PtHgPb4 in I422 by rSCAN => average volume per atom 26.2 Å³ per atom
Bi2FeAlO6 in R3 by WC => computed E_g 1.00 eV